PBEsol predicts that MgCdZn₂O₄ (No. 160) (biaxially strained by +2.25% in the (112̄0) plane) has a total energy per atom referenced to zero strain of 7.451 meV per atom and an average of the two in-plane principal stresses (tension taken as positive) of 4.523 GPa.

PBE0 predicts that ScTaO₄ (scandium tantalate) (No. 65) ((001) plane strained biaxially by -3.6%, remaining dimensions unchanged) has a computed Eg^dir of 4.968 eV.

LDA predicts that MgZn₄S₄Se (No. 160) has an average electron effective mass of 0.17 m_e.

PBEsol+U gives Li₃SbNi₂O₆ (No. 15) a total magnetic moment per atom of 0.33 μ_B/atom.